- cubic Ir3V (Pm-3m): PET-OMAD-S (machine-learned potential) bulk modulus 323 GPa
- Nb6IrPt (Pm-3): HSE bulk modulus 235 GPa
- orthorhombic AlGaNSb (Pmc2_1): PET-OMAD-S (machine-learned potential) bulk modulus 85 GPa
- hexagonal Lu4SnC2Bi (P-6m2): r²SCAN bulk modulus 92 GPa
- orthorhombic HgCs2ClBr3 (Immm): PET-OMAD-S (machine-learned potential) bulk modulus 16 GPa
- cubic Cr3NbC4 (Pm-3m): GGA-PBEsol bulk modulus 250 GPa
- MnFeCo2Ni6 (Pm): MEAM (force field) bulk modulus 192 GPa
- Cu2Si (Fm-3m): GGA-PBEsol bulk modulus 134 GPa